We ran DD-PBE0 on HSE06 geometries on B on Si's site in α-quartz SiO2 (P3221) (charge +1, spin 1, about C2 symmetry, nucleus: B with 4 O at 1.41 to 1.47 Å, part of the defect, 1.47 Å from the atom with the most spin) (remark: a lower, rearranged state exists; HSE06, which gave the structure, may spread the hole too far) and found that its ¹¹B isotropic HFCC is -21.7 MHz, its ¹¹B anisotropic hyperfine constant b (A∥ = a + 2b) is 1.19 MHz, its ¹¹B nuclear quadrupole coupling eQV_zz/h is -1.02 MHz and its atomic spin population (Voronoi partitioning) is -0.042 electrons. When Ni6 on S-deficient monolayer MoS2 (freestanding, one S vacancy per 16 top S sites) (most stable cluster geometry obtained, surface reaction not included) is calculated with HSE06+D3(BJ)//r2SCAN+rVV10 (remark: the same calculation in r2SCAN+rVV10 missed its lab check; each separated part has a vacancy of its own; the program warned about an electronic state), the island binding energy per atom with respect to well-separated adatoms (> 0 if bound) is -0.86 eV and the ΔE of fission into supported clusters of size 4 and 2 is -0.59 eV. When an isolated neutral Na–Os atom pair (energy: CM frame, scattering: classical, potential: repulsive part, state: lowest found) is calculated with scalar-relativistic ωB97M-V (remark: not checked against measurements), the σ_MT(E = 100 eV) is 3.63 Å², the σ_MT(E = 300 eV) is 2.17 Å², the σ_MT(E = 1000 eV) is 1.12 Å² and the σ_MT(E = 3000 eV) is 0.560 Å². When an O atom (bonded to 1 In and 2 Zn; to 2 In and 2 Zn without the defect; 3.02 Å from the defect) at interstitial H (charge -1; as H on metal; nearest metals Ga at 1.6 Å, Zn at 2.0 Å, Ga at 2.7 Å, Ga at 2.8 Å and Zn at 3.0 Å) in amorphous InGaZnO4 quenched at 3 K/ps is calculated with HSE06 on r2SCAN geometries (remark: such values missed their lab check; a learned potential made the glass; usually not the lowest form at this charge), the ¹⁷O quadrupole coupling constant (C_Q) is 4.45 MHz.